Calculated properties

r²SCAN+rVV10 predicts that Sn4Ca3Te7 [R-3m, No. 166] has a volume per atom of 32.3 Å^3/atom.

r²SCAN gives Zr5Li2S8 [C2/m, No. 12] a volume per atom of 18.5 Å^3/atom.